PBEsol run on BaCu₂GeSe₄ in I222, ε_biax = +1.5% in the (001) plane (remark: without LO-TO splitting) finished: maximum zone-center phonon frequency (no LO-TO splitting) = 274 cm-1